Computed values

1. MoSn<sub>2</sub> intermetallic in P6<sub>2</sub>22, no. 180, (10-10) facet, top layer half a layer of Mo<sub>2</sub>Sn<sub>4</sub>, then Sn: r2SCAN directionally averaged tensile surface stress 1.2 N/m
2. ZrP<sub>2</sub>O<sub>6</sub>F<sub>2</sub> in P-3m1, no. 164: r2SCAN+rVV10 relaxation strain of the exfoliated layer -0.3 %, basal spacing of the crystal 5.69 angstrom, shortest interatomic distance between layers 3.07 angstrom